Simulation summary

Pm-3m YPd3(110) on P63/mmc CaIn2P2(10-10) was studied in r2SCAN+rVV10, where its shortest interatomic distance across the interface equals 2.28 Å and its interfacial dipole equals 1.04 eV.

P-43m Cu3VSe4(100) on F-43m BeSe(100) was studied in r2SCAN+rVV10 with HSE06 band edges, where its barrier height for holes going from Cu<sub>3</sub>VSe<sub>4</sub> to BeSe equals -0.29 eV and its barrier height for electrons going from BeSe to Cu<sub>3</sub>VSe<sub>4</sub> equals -1.93 eV.

Within r2SCAN with HSE06 band edges, the VPt<sub>2</sub>/β-Ga<sub>2</sub>O<sub>3</sub>(001) metal-semiconductor junction (remark: this method failed its lab check) is found to have a Schottky barrier to the conduction band of 0.61 eV and a Schottky barrier to the valence band of 3.57 eV.

Within r2SCAN, the Ni<sub>3</sub>Sn<sub>4</sub>/Si(110) metal-semiconductor junction is found to have an interfacial energy σ of 0.45 J/m^2.